We ran r2SCAN+rVV10 on C₁₁H₈Cl₂CuN₂O [P1̄] and found that its average electron effective mass is 10.00 m₀.
When Ga4SnBi [F-43m] is calculated with r2SCAN, the average atomic basin volume of gallium from Bader analysis is 19.3 Å3, the average atomic basin volume of tin from Bader analysis is 26.4 Å3 and the average atomic basin volume of bismuth from Bader analysis is 28.5 Å3.